Compound & System & Method & Remark & Result \\
\hline
elementary step CHCHO* + * → HCO* + CH* on Rh(111) & - & rev-vdW-DF2 & - & C-C distance in the transition state (breaking bond) 1.81 Å; magnitude of the transition state's imaginary frequency (rigid slab) 485 cm-1; net Bader charge on the adsorbate in the transition state -0.53 e; zero-point correction to the forward barrier -0.08 eV \\
formation of CCCC* and C2* from open-chain C6* on NiSi(111) terminated with both Ni and Si atoms & chain-C6: a chain of bare carbon atoms & rev-vdW-DF2 & the saddle has no imaginary mode on a rigid slab; the barrier may be too low, as DFT didn't follow the whole path & C-C distance in the transition state (breaking bond) 2.31 Å; net Bader charge on the adsorbate in the transition state -4.84 e; zero-point correction to the forward barrier -0.09 eV \\